Cu impurity at the fcc Al Σ9 (221)[1-10] symmetric tilt GB, interstitially segregated, 1.04 solute atoms per square nanometre by r2SCAN → shortest Cu-Al distance 2.37 Å, expansion normal to the boundary, relative to the clean one 0.09 Å